Computed values

Compound & Symmetry & System & Theory & Isotropic part of the ¹⁷O hyperfine tensor [MHz] & Oxygen-17 anisotropic hyperfine constant b, defined by A∥ = a + 2b [MHz] & ¹⁷O NQCC [MHz] & η & Spin density integrated over the atom's Voronoi cell [electrons] & N$_{s}$↑ − N$_{s}$↓ in the atom's PAW sphere [electrons] \\
\hline
alpha-quartz SiO2 & P3221 & C on Si's site next to Ge on Si's site, charge +1, spin 1/2, about C1 symmetry, nucleus: O with 1 Si at 1.66 Å, with the most spin & HSE06 & -38.9 & -135 & -15.8 & 0.46 & 0.929 & 0.012 \\